Simulation summary

Crystal  System  Method  Remark  net Bader charge of the reacting Cu atom at the TS [e]  net Bader charge of the reacting C atom at the TS [e]  net Bader charge of the reacting H atom at the TS [e]
clean Cu(111)  reaction RuCp2 → C10H9Ru* + H* (by C-H scission; RuCp2 = bis(cyclopentadienyl)ruthenium) at a full inhibitor layer of 3-hexyne (bound by hexyne → C6H9* + ½ H2; 2.7 per nm²), 1.48 nm² surface unit cell  r²SCAN+rVV10  an unconfirmed saddle; the inhibitors move aside, over an unknown barrier  0.15  -0.28  -0.02